Simulation summary

r2SCAN gives Ca2LaO6Sb (Pc) a hole Frohlich coupling of 6.59.

r2SCAN gives 21R-CSi a hole Frohlich coupling of 0.610 and a hole polaron binding of 74 meV.

r2SCAN predicts that O3Sr2Zn (Pnma) has a hole Frohlich coupling of 4.63 and a hole polaron binding of 289 meV.

r2SCAN gives MgS (R3m) a hole Frohlich coupling of 2.56 and a hole polaron binding of 142 meV.